Simulation summary

## beta-HgS [F-43m], Ir substituting for Hg, 1 in 16
DFT-LDA results
remark: doubtful
net spin moment of the cell: 1.06 μB
largest spin moment on one atom: 0.455 μB

## H$_4$PtSr$_2$ [I4/mmm, #139], Co$_{Pt}$, 1 in 5
PBEsol+SOC results
net spin moment of the cell: 0.999 μB
largest spin moment on one atom: 1.132 μB
largest orbital moment on one atom, in size: 0.202 μB

## BiHf$_2$NaO$_6$ [Imm2, #44], Na$_{i}^{×}$, 30-atom cell
DFT (PBEsol) results
net spin moment of the cell: 0.993 μB

## berndtite (S$_2$Sn) [P$\bar{3}$m1, #164], W$_{Sn}$, 1 in 9
optB86b-vdW results
remark: doubtful: the moment doesn't fit the electron count, so bands are partly filled on this k-mesh
net spin moment of the cell: 1.13 μB
largest spin moment on one atom: 0.633 μB

## AgVF6 [R-3], neutral F vacancy, 32-atom cell
r2SCAN meta-GGA results
net spin moment of the cell: 1 μB
largest spin moment on one atom: 0.771 μB

## CuNiRu$_2$ [P4/mmm, #123], Fe$_{Cu}$, 1 in 9
r²SCAN+rVV10 results
remark: doubtful: the cells may be in different spin or electronic states, so their differences needn't come from the stated change
net spin moment of the cell: 8.573 μB

## AgCNO [P2$_1$/m, #11], Cr$_{Ag}$, 1 in 8
rVV10 results
net spin moment of the cell: 5 μB
largest spin moment on one atom: 3.518 μB

## BaCaBiBr [R-3m], neutral Br-on-Bi antisite, 32-atom cell
WC results
remark: doubtful: a missing or small moment may come from starting with too little spin, or none
net spin moment of the cell: 0.221 μB
largest spin moment on one atom: 0.038 μB

## Mn$_3$Si$_2$Te$_6$ [P$\bar{3}$1c, #163], V$_{Mn}^{×}$ (site 2 of 2), 44-atom cell
r2SCAN meta-GGA results
remark: not the ground state
net spin moment of the cell: 53 μB
largest spin moment on one atom: 4.627 μB

## LuO$_4$V [C2/c, #15], Te$_{V}$, 1 in 4
DFT (PBEsol) results
net spin moment of the cell: 1 μB
largest spin moment on one atom: 0.186 μB

## B$_3$N$_2$P [C222, #21], O$_{N}$ (site 3 of 3), 1 in 8
DFT (PBEsol) results
net spin moment of the cell: 1 μB
largest spin moment on one atom: 0.116 μB

## titanite-type CaGe$_2$O$_5$ [C2/c, #15], vanadium at the Ca position, 1 in 4
DFT-LDA results
net spin moment of the cell: 2.926 μB
largest spin moment on one atom: 2.953 μB

## AlO$_4$V [F$\bar{4}$3m, #216], Ge$_{Al}$, 12.5% Ge
r²SCAN+rVV10 results
net spin moment of the cell: 1 μB
largest spin moment on one atom: 0.238 μB

## CuO$_8$W$_2$Y [P2/c, #13], Mn$_{Cu}$, 1 in 4
r2SCAN meta-GGA results
net spin moment of the cell: 4 μB
largest spin moment on one atom: 4.257 μB

## K2B2Se7 [P-1], neutral B vacancy, 44-atom cell
r2SCAN meta-GGA results
net spin moment of the cell: 1 μB
largest spin moment on one atom: 0.290 μB

## HfSeH2 [R-3m], neutral Hf vacancy, 32-atom cell
r²SCAN+D3(BJ) results
remark: doubtful: the moment doesn't fit the electron count, so bands are partly filled on this k-mesh
net spin moment of the cell: 0.875 μB
largest spin moment on one atom: 0.462 μB

## Rb2CuAuCl6 [I4/mmm], neutral Au vacancy, 40-atom cell
r²SCAN+D4 results
net spin moment of the cell: 1 μB
largest spin moment on one atom: 0.430 μB

## beta-Li3TaO4 [C2/c], Sn substituting for Ta, 1 in 4
vdW-DF results
net spin moment of the cell: 1 μB
largest spin moment on one atom: 0.335 μB

## AlCu$_2$InS$_2$Se$_2$ [P1, #1], Ti$_{In}$, 1 in 4
WC results
net spin moment of the cell: 0.976 μB
largest spin moment on one atom: 0.719 μB

## Sr2FeAlO6 [P4/mmm], neutral Sr vacancy, 40-atom cell
HISS results
remark: doubtful
net spin moment of the cell: 16.44 μB

## CdCsGdSe$_3$ [Cmcm, #63], V$_{Cd}^{×}$, 36-atom cell
MS0 results
net spin moment of the cell: 40 μB
largest spin moment on one atom: 6.847 μB

## Rb3OI [P63/mmc], neutral O vacancy, 30-atom cell
DFT (PBEsol) results
remark: doubtful: the moment doesn't fit the electron count, so bands are partly filled on this k-mesh
net spin moment of the cell: 0.750 μB
largest spin moment on one atom: 0.009 μB

## MoO$_6$TaV$_2$ [P1, #1], F$_{O}$ (site 2 of 2), 1 in 18
r²SCAN+D3(BJ)-ATM results
remark: doubtful
net spin moment of the cell: 8 μB
largest spin moment on one atom: 2.110 μB

## chalcopyrite MgSiP2 [I-42d], Sb substituting for Mg, 1 in 16
DFT-LDA results
remark: doubtful
net spin moment of the cell: 0.001 μB
largest spin moment on one atom: 0.000 μB

## β-MoSi$_2$ [P6$_2$22, #180], vanadium at the Si position, 1 in 18
DFT (PBEsol) results
net spin moment of the cell: 0.992 μB
largest spin moment on one atom: 0.769 μB

## La$_4$SSe$_5$ [Immm, #71], V$_{Se}^{×}$ (site 1 of 2), 30-atom cell
DFT (PBEsol) results
remark: doubtful: the moment doesn't fit the electron count, so bands are partly filled on this k-mesh
net spin moment of the cell: 0.666 μB
largest spin moment on one atom: 0.049 μB

## orthorhombic CaO$_3$Ti [Pnma, #62], Ta$_{Ti}$, 25% Ta
DFT (PBEsol) results
remark: doubtful
net spin moment of the cell: 0.137 μB
largest spin moment on one atom: 0.033 μB

## BiCl$_6$Li$_2$Rb [R$\bar{3}$, #148], Pb$_{Bi}$, 1 in 4
SCAN+rVV10 results
net spin moment of the cell: 1 μB
largest spin moment on one atom: 0.251 μB

## CuAu-ordered AlCuSe$_2$, Ni$_{Cu}$, 1 in 8
r²SCAN+rVV10 results
net spin moment of the cell: 1 μB
largest spin moment on one atom: 0.657 μB

## Al3As2Sb [Pm], neutral Sb vacancy (site 1 of 2), 48-atom cell
PBEsol+D3(BJ) results
net spin moment of the cell: 0.997 μB
largest spin moment on one atom: 0.096 μB

## LaO$_8$Si$_2$Ta [I$\bar{4}$, #82], N$_{O}$ (site 2 of 2), 1 in 32
HSE06 hybrid DFT results
net spin moment of the cell: 1 μB
largest spin moment on one atom: 0.549 μB

## AlCoLa$_2$O$_6$ [R$\bar{3}$, #148], Zn$_{Co}$, 1 in 4
DFT (PBEsol) results
net spin moment of the cell: 1 μB
largest spin moment on one atom: 0.259 μB